Calculations on Zr(C2H4)F3 adsorbed on Al-terminated D023-ZrAl3(110) with rev-vdW-DF2 yield a Zr–H bond distance in the adsorbate of 2.25 Å and a r_max(Zr–F), adsorbate-internal bonds of 2.14 Å.